Within r²SCAN+D3(BJ), the Cu_Si defect in 2H-carborundum (1 in 36) is found to have a largest local magnetic moment (spin contribution) of 0.622 μB.
Within HSE, a (11-20)-oriented Cr2InCl6 surface (space group P-31m, No. 162) (6.2 Å film) is found to have a largest local magnetic moment (spin contribution) of 3.222 μB.
Within MS2, LiMnSb (space group P4/nmm, No. 129) is found to have a largest local magnetic moment (spin contribution) of 4.108 μB.
a (110)-oriented TiVO4 surface (space group Pmma, No. 51) (6.6 Å film) was studied in HISS, where its largest local magnetic moment (spin contribution) equals 1.565 μB.
a (110)-oriented MnSn4Te5 surface (space group I4, No. 79) (6.9 Å film) was studied in EV93 (remark: not the ground state), where its largest local magnetic moment (spin contribution) equals 4.271 μB.
a (10-11)-oriented cobalt(II) antimonate surface (space group P-31m, No. 162) (9.4 Å film) was studied in HLE16 (remark: not the ground state), where its largest local magnetic moment (spin contribution) equals 2.655 μB.
Within r²SCAN, uranium nitride chloride (space group P4/nmm, No. 129) is found to have a largest local magnetic moment (spin contribution) of 1.994 μB.
The V_N⁰ defect (site 3 of 6) in GaAlN2 (space group Cm, No. 8) (36-atom cell) was studied in r²SCAN, where its largest local magnetic moment (spin contribution) equals 0.177 μB.
Sr4MoAlO8 (space group Cmmm, No. 65) was studied in WC (remark: doubtful: differences from other cells or methods may come from unequal k-meshes, smearings or other settings), where its largest local magnetic moment (spin contribution) equals 0.693 μB.
Within HSE, the P_O defect in aluminium niobate (space group F-43m, No. 216) (1 in 16) (remark: doubtful: differences from other cells or methods may come from unequal k-meshes, smearings or other settings) is found to have a largest local magnetic moment (spin contribution) of 0.354 μB.
Within AM05, NbSi15N16O8 (space group P1, No. 1) is found to have a largest local magnetic moment (spin contribution) of 0.726 μB.
The (110) surface of Cs2NaTiF6 (space group Fm-3m) (9.3 Å film) was studied in LDA, where its largest local magnetic moment (spin contribution) equals 0.958 μB.
Within GGA-PBEsol, a slab cut parallel to the (010) plane of calcium magnesium dioxide (about 9 Å thick, with Cu for the outermost Mg) is found to have a largest local magnetic moment (spin contribution) of 0.550 μB.
Within AM05, Cs2MgMnCl6 (space group I4/mmm) is found to have a largest local magnetic moment (spin contribution) of 4.602 μB.
Ba3Fe2O5Br2 (space group I2_13, No. 199) was studied in GGA-PBEsol (remark: not the ground state), where its largest local magnetic moment (spin contribution) equals 3.620 μB.
Within TM, iron(III) titanate (space group C2/c, No. 15) is found to have a largest local magnetic moment (spin contribution) of 3.771 μB.